Q: What does MACE-MPA-0 (machine-learned potential) give for SnGe3Te4 (Pm-3m) (remark: doubtful: the cell and its end members may not have kept one structure)?
A: The mixing enthalpy with respect to Fm-3m SnTe and Fm-3m GeTe is 19.60 meV/atom.

Task: estimate the SCAN+rVV10 result for Sn3GeTe4 (Pm-3m) (remark: doubtful: the cell and its end members may not have kept one structure).
Answer: mixing enthalpy with respect to Fm-3m SnTe and Fm-3m GeTe 18.52 meV/atom